Within mBJ, KAlO$_2$ (P6$_3$/mmc, hexagonal) is found to have a directional harmonic mean hole mass ⟨1/m$_h$*⟩⁻¹ of 2.721 m₀.

CsBe$_4$Sb$_3$ (P4/mmm, tetragonal) was studied in HSE06 (remark: doubtful: it includes the strain energy of another functional's geometry), where its E$_{form}$ equals 0.01 eV atom⁻¹.

Within r2SCAN, TaTiV5Pd (Immm) is found to have a density ρ of 8.494 g/cm^3, a mean nearest-neighbour (NN) spacing of 2.656 angstrom, a lattice parameter along the a axis of 6.090 angstrom, a unit cell dimension b of 6.150 angstrom, a c-axis length of 6.159 angstrom and a V-site bond length averaged over the 8 nearest neighbours of 2.656 angstrom.

Mg$_4$Pd$_3$Zn (R-3m, rhombohedral) was studied in PET-MAD-S 1.6 (machine-learned potential), where its volume per atom equals 16.0 A^3/atom.